r2SCAN meta-GGA predicts that a neutral vacant As site (site 4 of 4) in HgGa4As4S [Cm] (vs. pure elements, 30 atoms/cell) has a formation energy of 3.77 eV.